At the DFT-r2SCAN level, Hf15MoC16 (Im-3m) shows a volume of 12 Å³ per atom.